Ag₃TiF₇ (space group R3m) was studied in r2SCAN meta-GGA, where its V/N equals 13 Å^3/atom.